DFT results

r2SCAN predicts that ZnAl₂Ge (No. 123) has a total magnetic moment per atom of 0.00 μ_B/atom.
HSE06 gives ZrSnO₄ (No. 65) a total magnetic moment per atom of 0.00 μ_B/atom.
r2SCAN gives Pt₃Cu₂ZnH₂ (No. 123) a total magnetic moment per atom of 0.00 μ_B/atom.
r2SCAN gives Al₁₀Si₂O₁₉ (No. 6) a total magnetic moment per atom of 0.00 μ_B/atom.